DFT results

SnCdS3 (#160) by PBE+D3 -> density of states within about 0.2 eV of the Fermi energy 0.241 states/eV per atom
L12 Pb3Na by revPBE+D3(BJ) -> density of states within about 0.2 eV of the Fermi energy 0.471 states/eV per atom
NiTiGeSi (#31) by RPBE -> density of states within about 0.2 eV of the Fermi energy 0.340 states/eV per atom
tungsten by DFT (LDA) -> density of states within about 0.2 eV of the Fermi energy 0.455 states/eV per atom, average electron speed at the Fermi level 8.517 10⁵ m/s
PdNiGe (P4/nmm) by DFT (PBEsol) -> density of states within about 0.2 eV of the Fermi energy 0.177 states/eV per atom
Ti2ZrN3 (001) surface (#71), 9.2 Å thick by DFT (r2SCAN) -> density of states within about 0.2 eV of the Fermi energy 0.348 states/eV per atom
HfScSi (10-10) surface (#194), 8.1 Å thick by DFT (PBE) -> density of states within about 0.2 eV of the Fermi energy 1.032 states/eV per atom
K2MoCl6 (Fm-3m), (111) surface, 11.2 Å film by revPBE -> density of states within about 0.2 eV of the Fermi energy 0.625 states/eV per atom, DOS spin polarization near EF 100 %, max. atomic spin moment ms 1.683 μ_B
2H-silver (0001) surface, 7.1 Å thick by DFT (LDA) (remark: doubtful) -> density of states within about 0.2 eV of the Fermi energy 0.301 states/eV per atom
Au3In (Pmmn), (100) surface, 7.1 Å film by DFT (PBE) -> density of states within about 0.2 eV of the Fermi energy 0.435 states/eV per atom
NiCoGeSi (100) surface (#4), 9.2 Å thick by DFT (PBEsol) -> density of states within about 0.2 eV of the Fermi energy 0.625 states/eV per atom
Al4CoRh2Ru (110) surface (#99), 6.2 Å thick by DFT (PBEsol) -> density of states within about 0.2 eV of the Fermi energy 0.711 states/eV per atom
hcp Zn (P63/mmc), (0001) surface, 14.8 Å film by WC -> density of states within about 0.2 eV of the Fermi energy 0.201 states/eV per atom
tetragonal lanthanum dicarbide (001) surface, 9.8 Å thick by DFT (r2SCAN) -> density of states within about 0.2 eV of the Fermi energy 0.383 states/eV per atom
Ru2NbTa (#123) by DFT (LDA) -> density of states within about 0.2 eV of the Fermi energy 0.845 states/eV per atom, average electron speed at the Fermi level 4.138 10⁵ m/s
VHf2Se6 (#12), freestanding sheet, 1-layer by PBE+D3(BJ) -> density of states within about 0.2 eV of the Fermi energy 0.500 states/eV per atom, DOS spin polarization near EF 81.82 %, max. atomic spin moment ms 1.220 μ_B